Simulation summary

## anatase TiO₂ (I4₁/amd), Mn at the Ti position, charge +1, spin 2, about Cs symmetry, nucleus: Mn with 6 O at 1.84 to 1.94 Å, part of the defect and with the most spin
HSE06 hybrid DFT results
remark: not checked against measurements; a lower, rearranged state exists; a state with opposed spins is lower; the ground state is unsure
⁵⁵Mn NQCC (eQV_zz/h): 11.2 MHz
EFG asymmetry parameter η: 0.48